6R-lead iodide [R-3m, No. 166] was studied in GLLB-SC, where its harmonic average of the effective mass of holes over crystal directions equals 0.869 mₑ. Within rVV10, ScGe2SbTe5 [P3m1] is found to have a harmonic average of the effective mass of holes over crystal directions of 0.167 mₑ.